Simulation summary

| crystal | case | method | remark | infrared intensity (per cell, field normal to the surface) [km/mol] |
|---|---|---|---|---|
| Q³ α-cristobalite SiO2(101) surface (4.9 SiOH nm⁻²) | band of the scissor of CH2 bonded to two C (mixed with the antisymmetric deformation of CH3 bonded to C; one mode per cell) at the reacting site after the step O-H* + Si(nPr)Cl3 → O-Si(nPr)Cl2* + HCl, 1.6 nm² cell | PBEsol | not checked against measurements; the product may have lower forms | 0.0 |
| clean Si(111)-2×2 with adatoms | band of the Si-H stretch of SiH bonded to four Si (one mode per cell) at the reacting site after the step SnH4(g) → SnH3* + H* (at an adatom and the nearest rest atom (bare Si and bare Si)), 1.5 nm² cell | rev-vdW-DF2 | not checked against measurements; the product may have lower forms | 48 |